First-principles data

compound & space group & system & theory & remark & result \\
\hline
Zr$_4$CN$_3$ (01$\bar{1}$5) & R$\bar{3}$m & - & r2SCAN+rVV10 & - & surface energy σ 2.24 J/m^2 \\
Hf$_3$ZnN (0 1 1) & Cmcm & - & DFT (r2SCAN) & - & work function φ 3.74 eV \\
BeCdGe$_2$P$_4$ & I$\bar{4}$2m & - & hybrid DFT (HSE06) & - & mean atomic volume 19.7 Å3/atom \\
Ca$_2$CoGe$_2$O$_7$ (1 1 1) & P$\bar{4}$2$_1$m & - & DFT (r2SCAN) & - & surface energy σ 0.92 J/m^2 \\
Tb$_3$Be$_2$Ge$_4$ & C2/m & - & DFT (r2SCAN) & - & formation energy from the elements -0.76 eV per atom \\
Fe$_5$Ga$_3$Ge$_2$ & P4/mmm & - & DFT (r2SCAN) & - & theoretical VBM–CBM gap 0.00 eV \\
Sb3AsTe6 & Cm & - & r2SCAN+D4 & - & density 6.26 g/cm^3; decomposition energy (negative if stable) 8 meV/atom \\
Ti$_3$NbAl$_2$ (0001) & P$\bar{3}$m1 & - & DFT (r2SCAN) & - & surface energy σ 2.03 J/m^2 \\
ordered Hg$_{0.75}$Cd$_{0.25}$Se & Pmn2$_1$ & Ni interstitial defect & the study of a defect (r2SCAN, against HSE06's band edges) & - & ΔH$_f$ of the defect at E$_F$ = E$_{VBM}$ + E$_g$/2 in its most favorable growth limit 0.55 eV; interstitial E$_f$ at E$_F$ = E$_g$/2 (elemental chemical potential) 0.32 eV \\
cesium tetrabromozincate (Cs$_2$ZnBr$_4$) & Pnma & (0 1 0)-oriented surface & r2SCAN+rVV10 & - & surface energy σ 0.20 J/m^2 \\
SrGeO3 & Pm-3m & neutral O vacancy & DFT (r2SCAN) & - & vacancy-induced change in total magnetic moment 0.00 μB \\
Zr$_2$PdSb$_3$ (1 1 0) & P$\bar{4}$m2 & - & DFT-LDA & - & surface energy σ 1.20 J/m^2 \\
NbV$_3$C$_2$ (1 1 0) & Imma & - & DFT (r2SCAN) & - & work function φ 4.50 eV \\
Rh16Pt7Cu & Cm & (11-2) surface & DFT (r2SCAN) & - & surface energy σ 2.43 J/m^2 \\
PtGeSe & Pca2$_1$ & - & r2SCAN+rVV10 & - & bulk modulus B$_0$ 140 GPa \\
Ta8B11 & Cmcm & - & DFT (r2SCAN) & - & bulk modulus B$_0$ 310 GPa \\
La5RuTe4 & I4/m & neutral La vacancy & r2SCAN+rVV10 & - & vacancy-induced change in total magnetic moment 0.00 μB \\
K$_2$Cu$_2$SnTe$_4$ & Fmm2 & - & hybrid DFT (HSE06) & - & theoretical VBM–CBM gap 0.84 eV \\
PrInO3 & Pnma & - & derived from HSE06, and from the study of doping limits (r2SCAN, against HSE06's band edges) & - & separation of the n-type and p-type Fermi-level pinning energies 3.34 eV \\
Ti8SnSi7 & P-1 & - & DFT (r2SCAN) & - & bulk modulus B$_0$ 145 GPa \\
Ta4BeAl & P4/mcc & - & r2SCAN+rVV10 & - & density 13.32 g/cm^3; decomposition energy (negative if stable) 2 meV/atom; cohesive energy E$_c$ 7.07 eV per atom; N(E$_F$) 0.47 per eV per atom \\
Mg$_5$CdS$_6$ & C2/m & - & r2SCAN+rVV10 & no self-trapped carrier was found & hole self-trapping energy 0.00 eV \\
Bi$_{25}$VO$_{40}$ & C2 & - & DFT (r2SCAN) & - & formation energy from the elements -1.36 eV per atom \\
Ti$_4$ON (1 1 2) & I4$_1$md & - & DFT (r2SCAN) & - & surface energy σ 2.31 J/m^2 \\